Relaxed structures from a DFT study of an N vacancy near the interface of amorphous Al2O3 on amorphous Si3N4

They can include metastable forms and reference structures, such as a clean host or a free molecule. Learned potentials proposed many of the starting structures, and made any amorphous part.

A periodic cell (Al104N143O156Si108, charge +1), relaxed in HSE06:
511
Lattice="11 11 0 -11 11 0 0 0 22.616" pbc="T T T"
Al -2.293 16.577 0.045
Si 0.865 6.21 0.129
Si 0.881 17.21 0.149
O 0.104 4.749 0.213
Si 5.865 12.142 0.246
Si -5.157 12.164 0.233
N -4.375 13.711 0.245
N 6.628 13.683 0.215
N 4.528 4.872 0.281
O 0.114 15.757 0.251
N 4.535 15.85 0.26
N -0.262 1.928 0.394
N 0.105 10.253 0.437
N -0.285 12.951 0.409
O 0.005 7.538 0.49
O 0.008 18.522 0.537
N 0.139 21.232 0.468
Si -0.873 8.9 0.71
Al 1.982 9.918 0.748
Si 6.007 15.206 0.744
N 2.281 3.242 0.756
Al -8.975 9.916 0.758
N 2.29 14.231 0.764
Si -5.002 15.232 0.778
Si -0.844 19.892 0.806
Al -2.19 2.368 0.955
Al -2.222 13.407 0.991
O -2.406 11.601 1.134
Si 3.164 12.747 1.065
Si -7.82 12.772 1.061
N 2.186 6.053 1.167
O 8.651 11.559 1.164
N 2.21 17.041 1.171
Si 3.132 4.634 1.259
N -9.017 11.638 1.323
N 1.945 11.636 1.32
Si 3.157 15.621 1.264
Si 3.283 7.34 1.417
N -4.097 9.142 1.392
Si 3.316 18.322 1.403
Si 0.312 0.674 1.504
N 6.961 9.132 1.485
Si 0.277 11.676 1.506
N -2.229 6.042 1.656
N -4.95 11.58 1.807
N 6.13 11.592 1.835
N -2.217 17.149 1.829
N -8.5 8.69 2.017
N 2.449 8.699 2.027
Si -3.515 10.718 1.992
Si 7.56 10.711 2.061
N -4.567 4.662 2.326
N -1.503 9 2.261
N -6.305 6.999 2.39
N 4.676 7.028 2.404
N -4.582 15.702 2.365
N -1.397 19.99 2.403
Si -5.141 8.347 2.53
N -6.95 12.911 2.538
N 4.026 12.872 2.546
Si -2.355 7.496 2.609
Si 5.833 8.371 2.57
N -2.169 3.167 2.664
Si -2.854 4.746 2.653
N -2.179 14.219 2.711
Si -2.874 15.794 2.709
Si -2.363 18.603 2.833
N 3.643 4.509 2.949
Si 4.91 11.425 3.018
N 3.677 15.483 2.958
N -0.045 0.374 3.137
N -6.155 9.584 3.146
N 4.782 9.624 3.105
Si -6.136 11.409 3.053
N -0.114 11.356 3.14
Si 5.047 5.47 3.157
Si 5.102 16.453 3.155
N -3.912 7.468 3.342
N 7.032 7.537 3.484
Si -7.797 9.288 3.457
Si 3.136 9.342 3.453
Si -1.319 10.144 3.582
N -2.926 10.789 3.641
Si 9.811 10.173 3.747
N 8.147 10.761 3.728
Si 3.343 13.946 3.708
Si -7.62 13.969 3.708
N -8.107 10.97 3.88
N 2.767 10.986 3.895
N 1.71 2.534 3.959
N -1.514 7.21 4.027
Si -9.625 11.872 4.013
N 1.64 13.572 3.968
N 0.335 4.908 4.109
Si 1.272 11.897 4.06
N 0.307 16.043 4.176
Si -2.143 3.09 4.413
N -2.576 4.966 4.437
N -1.637 18.428 4.409
N 5.582 11.724 4.536
N -5.397 11.754 4.543
Si -2.158 14.123 4.454
N -2.622 16.035 4.471
Si -0.864 5.814 4.671
Si -3.766 6.421 4.702
Si -3.878 17.372 4.737
N -5.299 5.617 4.778
N 5.591 5.617 4.795
Si -0.925 16.892 4.771
Si 0.701 3.559 4.96
Si -3.801 11.444 4.975
Si 7.172 11.424 4.985
Si 0.675 14.65 4.985
N -8.271 8.811 5.101
N 2.739 8.846 5.132
N -0.968 9.51 5.153
N -3.33 13.211 5.303
N 7.658 13.184 5.257
N 3.976 13.773 5.342
N -6.96 13.852 5.346
N -0.768 2.749 5.462
N -0.785 13.841 5.499
Si -1.666 7.973 5.564
Si -8.285 10.514 5.58
Si 2.658 10.55 5.579
N -9.84 11.267 5.629
N 1.115 11.301 5.695
Si -6.114 12.428 5.891
Si 4.853 12.382 5.885
N -3.359 7.464 5.984
Si -2.028 18.645 6.12
Si -0.19 21.379 6.12
N -0.738 6.685 6.187
N -3.681 18.18 6.229
N 6.98 10.056 6.252
N -3.81 10.302 6.33
Si -0.156 10.438 6.357
Si 5.191 16.491 6.399
N -0.934 17.405 6.416
N 1.501 3.759 6.489
Si 5.251 5.534 6.458
Si 2.928 7.92 6.514
N 1.456 14.75 6.539
Si 2.938 18.822 6.453
N -7.196 11.314 6.601
N 3.78 11.271 6.617
Si 3.181 3.518 6.683
N -6.388 7.206 6.686
Si 3.128 14.426 6.694
N 4.746 7.434 6.753
Si 6.373 8.468 6.835
N 9.557 11.38 6.841
Si -3.822 13.895 6.832
Si 7.168 13.865 6.783
N -1.298 11.525 7.034
N 3.772 15.932 7.026
Si -1.027 2.047 7.092
N 3.789 5.067 7.061
Si -3.817 8.659 7.067
N 6.066 12.556 7.124
N 1.852 6.773 7.232
N -4.953 12.634 7.186
Si -0.974 13.182 7.171
N 6.255 15.32 7.246
N 1.822 17.708 7.201
N -4.746 15.354 7.289
N -2.017 19.848 7.347
Si 8.242 10.402 7.378
N 0.509 20.447 7.445
Si -2.661 10.694 7.537
Si 0.158 6.497 7.552
N 0.428 9.45 7.628
Si 0.177 17.405 7.633
N -2.222 9.003 7.66
N -2.385 2.826 7.779
N -7.788 8.969 7.792
N -2.381 13.896 7.836
N 3.147 9.009 7.892
Si 0.822 3.873 8.087
N 3.493 13.509 8.118
N -7.489 13.567 8.098
Si -6.437 7.974 8.205
Si 3.515 11.817 8.225
Si -7.468 11.869 8.198
Si 0.871 14.904 8.193
Si 2.935 16.821 8.211
Si 2.863 5.832 8.272
N 0.211 2.302 8.388
N -0.323 5.058 8.444
Si 4.443 8.045 8.43
N -4.815 8.4 8.533
Si -9.15 9.669 8.536
N 0.245 13.355 8.476
Si -0.731 19.859 8.46
N 6.098 8.434 8.603
Si -0.856 8.852 8.614
N -0.29 16.035 8.62
Si 1.776 9.67 8.671
N -8.945 11.329 8.776
N 2.038 11.323 8.85
Si 6.279 12.02 8.762
Si -4.75 12.11 8.828
N -0.324 7.357 8.949
N 7.581 10.868 8.907
N -0.286 18.376 8.95
N 2.092 4.56 9.04
N -3.41 11.034 9.043
Si 6.032 14.988 9.02
Si -4.984 15.051 9.064
N 2.171 15.592 9.075
Si -2.703 3.195 9.439
N 3.724 6.85 9.43
N 4.771 11.441 9.353
N -6.25 11.497 9.372
N 3.822 17.858 9.35
N 6.72 13.459 9.522
Si -2.718 14.253 9.496
Si 1.155 1.504 9.637
Si 3.228 3.422 9.581
N -3.51 4.745 9.568
N -4.306 13.545 9.581
Si 3.265 14.409 9.593
N -3.52 15.81 9.61
Si 1.164 12.53 9.7
N -1.103 20.785 9.796
Si -0.427 6.018 9.929
N -1.11 9.77 9.978
N -6.371 15.302 10.014
N 4.682 15.26 10.008
Si -0.411 17.09 10.005
N 1.589 20.139 10.162
Si -4.822 8.416 10.271
Si 6.174 8.419 10.317
N 1.564 9.141 10.291
Si 8.374 10.273 10.335
Si -2.643 10.313 10.428
N 2.288 2.438 10.597
Al -7.953 8.097 10.644
N 2.315 13.456 10.632
N -1.634 3.051 10.771
O -4.706 6.716 10.807
Al 2.994 8.095 10.777
N -6.321 9.084 10.79
N 4.648 9.065 10.804
N -1.67 14.07 10.837
Si 0.259 21.001 10.849
N 0.248 0.784 10.924
Si -3.345 5.7 10.871
O -1.805 6.17 10.877
O 6.27 6.732 10.857
Si -6.444 10.823 10.929
Si 4.553 10.822 10.931
Si -3.334 16.747 10.921
O -1.808 17.253 10.918
Si 0.26 10.046 10.971
N 0.243 11.828 10.979
Al 4.566 16.788 11.007
Al 4.56 5.776 11.082
O 0.706 5.924 11.053
O 0.727 17.013 11.111
N -3.547 9.03 11.19
N 7.478 9.022 11.192
Si -1.181 1.563 11.505
N 8.607 11.419 11.543
Si -1.191 12.588 11.567
N -2.379 11.424 11.657
O -7.78 11.101 11.877
O 3.224 11.114 11.874
O 3.433 17.888 11.905
O 3.424 6.866 11.983
N -5.347 11.387 12.124
N 5.662 11.367 12.116
Al -8.362 12.743 12.271
Al 2.657 12.754 12.3
O -0.131 20.474 12.281
Al -1.772 3.954 12.391
O -3.328 4.946 12.415
O -0.038 9.59 12.443
Al -1.775 14.971 12.457
O -3.313 15.987 12.459
O 4.978 5.154 12.834
Al 0.93 5.794 12.755
Al 7.371 11.272 12.831
O 4.963 16.175 12.793
Al 0.961 16.8 12.792
Al -3.662 11.289 12.886
Al -3.687 8.446 12.968
Al 7.333 8.433 12.981
O -1.227 2.272 13.125
O -7.027 13.749 13.072
O 4.005 13.749 13.076
O -0.425 4.658 13.222
O -1.217 13.295 13.183
O -0.406 15.673 13.246
O 2.018 15.441 13.346
O 2.001 4.457 13.35
Al -6.69 7.211 13.44
O -4.822 7.221 13.449
Al -6.225 10.195 13.412
Al 4.807 10.2 13.428
Al -5.68 12.72 13.422
Al 5.351 12.717 13.413
Al 4.321 7.227 13.498
O 6.178 7.226 13.483
O 1.423 1.704 13.676
O 1.107 7.187 13.7
Al -1.068 9.71 13.748
O 1.437 12.695 13.697
Al -1.043 20.679 13.665
Al -4.493 5.477 13.8
O -2.122 8.256 13.811
O 1.149 18.174 13.752
O -2.107 19.238 13.823
Al 0.663 3.364 13.905
Al 3.685 4.392 13.949
O -7.063 8.82 13.877
O 3.938 8.841 13.887
O -4.379 9.826 13.901
O 6.64 9.821 13.892
O 7.088 12.739 13.873
O -3.947 12.756 13.914
Al 0.677 14.357 13.911
Al 3.707 15.392 13.941
Al -4.482 16.484 13.854
O 8.766 10.88 14.184
O -2.266 10.897 14.251
O -6.531 11.55 14.48
O 4.489 11.559 14.478
O 3.83 6.159 14.808
Al -2.206 12.697 14.824
Al 8.81 12.684 14.79
O 3.833 17.155 14.777
O 0.327 20.859 14.783
O 0.286 9.852 14.902
Al 0.889 8.184 15.026
Al -9.989 11.531 15.022
Al 1.004 11.529 15.049
Al 0.906 19.2 15.042
O -3.129 5.958 15.071
O 5.97 15.266 15.136
O -3.119 16.975 15.107
O -5.009 15.294 15.193
O -2.249 3.397 15.45
Al -2.182 7.41 15.408
Al -2.158 18.419 15.433
Al 7.491 10.247 15.549
O -2.251 14.404 15.459
Al -3.529 10.255 15.565
O -0.491 1.23 15.684
O 0.569 3.542 15.676
O 3.403 3.679 15.667
O -0.495 12.252 15.705
O 0.595 14.534 15.677
O 3.404 14.671 15.658
O -0.47 7.392 15.962
O -0.451 18.432 15.994
O -8.667 11.135 16.106
O 2.346 11.123 16.106
Al -3.519 4.56 16.17
O 2.212 8.273 16.196
Al -6.734 11.271 16.207
Al 4.268 11.251 16.201
Al -3.48 15.583 16.223
Al 3.111 17.762 16.233
O 2.228 19.295 16.202
Al 3.107 6.752 16.268
O -2.892 8.763 16.336
O 8.118 8.766 16.354
O 6.043 10.673 16.43
O 8.176 11.846 16.387
O -2.83 11.863 16.422
O -4.963 10.684 16.459
Al -6.027 14.484 16.511
Al 4.967 14.454 16.496
Al -0.934 3.558 16.612
O 1.748 5.674 16.579
Al -0.912 14.545 16.599
O 1.758 16.682 16.577
Al 1.978 3.926 16.688
Al 1.993 14.934 16.691
O -6.079 12.778 16.855
O 4.903 12.751 16.874
Al 0.162 6.274 17.179
O -1.209 16.161 17.231
Al 0.164 17.268 17.187
O -1.22 5.17 17.292
Al -8.661 9.731 17.273
Al 2.336 9.716 17.265
Al 9.924 11.802 17.34
Al -4.361 12.315 17.291
Al 6.635 12.288 17.272
O 6.836 14.182 17.343
Al -1.081 11.809 17.354
O -4.13 14.195 17.393
O -4.206 5.666 17.554
O -7.018 10.147 17.607
O 3.99 10.109 17.594
O -4.194 16.677 17.603
O 4.149 6.812 17.684
O 4.152 17.82 17.651
O -1.411 2.482 17.938
O -1.395 13.497 17.951
O -1.436 10.193 18.05
O 9.565 10.196 18.064
O -6.42 15.143 18.114
O 4.56 15.142 18.087
Al -5.151 6.97 18.226
Al -2.794 8.96 18.225
O 1.502 3.43 18.311
Al 5.847 6.971 18.263
O -4.639 8.609 18.301
O 6.37 8.606 18.327
Al 8.216 8.954 18.253
O 1.502 14.434 18.316
O 0.485 0.817 18.358
O 0.484 11.813 18.365
O 1.332 9.275 18.594
Al -5.567 10.116 18.632
Al 5.423 10.102 18.641
O 1.331 20.278 18.595
Al 6.314 15.315 18.73
O 0.822 6.442 18.789
O -2.04 7.44 18.822
O -4.28 11.412 18.847
O 6.724 11.377 18.831
Al -4.676 15.316 18.762
O 0.846 17.443 18.792
O -2.026 18.44 18.883
Al 3.654 6.252 19.339
Al -0.032 10.291 19.276
Al 3.652 17.248 19.298
Al -0.02 21.301 19.283
Al 1.481 1.921 19.42
Al -1.835 5.776 19.399
Al 1.474 12.926 19.424
Al -1.791 3.153 19.497
Al -1.791 14.188 19.489
Al -1.861 16.817 19.538
O -3.088 4.467 19.595
O -0.664 4.482 19.74
O -7.73 12.811 19.7
O 3.263 12.815 19.716
Al -6.969 14.386 19.682
Al 4.019 14.39 19.656
O -3.095 15.499 19.664
O -0.674 15.525 19.747
O -5.636 6.173 19.837
Al 1.26 7.829 19.848
Al 1.271 18.834 19.849
Al 1.097 4.811 19.897
O 5.359 6.206 19.887
Al 1.099 15.828 19.904
O 2.945 4.803 19.979
O 3.071 7.754 20.013
O 2.945 15.81 19.972
O 3.081 18.746 19.997
O -2.995 9.464 20.071
O 8.021 9.456 20.104
O -6.465 10.182 20.162
O 4.524 10.185 20.169
O 5.705 14.432 20.189
O -5.284 14.452 20.231
Al -3.09 11.314 20.306
Al 7.91 11.29 20.305
O 8.121 13.087 20.349
O -0.147 8.788 20.395
O -1.208 11.265 20.447
O -2.842 13.126 20.397
O -0.124 19.802 20.418
O 9.799 11.263 20.461
Al -1.798 8.194 20.602
O -9.586 11.529 20.698
O 1.407 11.554 20.713
Al -1.772 19.236 20.671
O 1.028 3.151 20.898
O 1.009 14.171 20.91
Al -7.657 11.365 20.962
Al 3.332 11.369 20.971
O 1.125 6.321 21.138
O -1.92 6.46 21.091
Al -6.887 8.722 21.173
Al 4.101 8.735 21.191
Al 7.23 14.408 21.212
O 1.121 17.33 21.154
O -1.926 17.509 21.198
Al -3.746 14.444 21.256
O -5.078 8.112 21.466
O 5.922 8.146 21.538
Al -0.048 0.499 21.703
Al -0.069 11.54 21.695
Al -5.662 6.349 21.839
O -4.236 11.09 21.801
O 6.778 11.067 21.827
Al 5.333 6.382 21.886
O -8.099 9.792 21.898
O 2.873 9.795 21.897
O -4.155 5.268 22.204
Al -3.945 9.261 22.187
O -2.205 3.736 22.268
O -2.14 8.795 22.278
Al 7.076 9.265 22.267
O -4.156 16.345 22.294
N -6.798 12.244 22.393
N 4.212 12.195 22.429
O -2.226 14.826 22.373
O -2.113 19.83 22.358
Al -2.279 5.486 22.523
O -7.069 7.459 22.484
O 3.91 7.48 22.504
Si 0.782 3.263 22.552
Si 0.78 14.272 22.571
